First-principles data

SCAN+rVV10 predicts that the (10-10) surface of YbAuSb (P63mc) (4.0 Å film) has a WF of 3.87 eV. r2SCAN predicts that Cl substituting for O (next to 1 Bi and 2 Ga) in GaBiO4 (Cmmm) (1 in 16) (remark: doubtful: the result may have an error that comes from the set-up or the analysis) has an average distance from the impurity site to the 3 nearest atoms of 2.458 angstrom. HSE12s predicts that the (100) surface of tetragonal Mg1 Ni2 Si2 (I4/mmm) (5.7 Å thick film) has a calculated energy band gap of 0.00 eV. HSE06 gives monoclinic As1 Cs1 O8 P1 Ta1 (Cm) an atomic volume of 17.9 Å³ per atom. HSE06 predicts that neutral Mo(Cu) (next to 9 Al and 3 Mo) in trigonal Al8 Cu2 Mo1 Nb1 (P312) (36-atom simulation cell) has a density of states N(E) averaged over approximately EF ± 0.4 eV of 0.380 states/eV per atom. PET-OMat-S (machine-learned potential) predicts that rhombohedral Au3 S3 Se1 Ta1 (R3m) has an isotropic shear modulus μ (Hill approximation) of 14.41 GPa, a Hill-averaged Young's modulus of 37.43 GPa, a highest Gamma-point phonon wavenumber of the calculated cell of 370.2 1/cm, a formation energy referenced to the P4̄3m phases of Au₃TaSe₄ and Au₃TaS₄ of 0.076 meV per atom, a Poisson's ratio from the Hill-averaged bulk and shear moduli of 0.299 and a polycrystalline longitudinal elastic wave velocity vl of 2.675 km/s. HISS gives neutral Se(Br) in a sheet of Br2 Pt1 Se2 (20-atom simulation cell) a calculated largest spacing between adjacent energy levels near the Fermi level of 1.220 eV, a calculated gap between the highest occupied and lowest unoccupied levels of 1.220 eV, a net spin magnetic moment per cell of 1 μB and a highest spin moment of any atom of 0.579 μB. SevenNet-l3i5 (machine-learned potential) gives IrCo2 (C2/m) a bulk modulus B of 238 GPa.